{"formula": "Al3 Ga1 N4", "sg": "Cm", "xc": "TASK", "TASK-calculated energy separation between the lowest direct gap and the fundamental gap [eV]": 0.00}